Simulation summary

When Pa2USb2N3 (No. 129) is calculated with DFT (r2SCAN), the ρ_calc is 10.28 g/cm^3, the energy relative to the most stable decomposition products is 47 meV/atom, the cohesive energy per atom is 6.21 eV atom⁻¹ and the density of states at the Fermi level is 0.16 per eV per atom.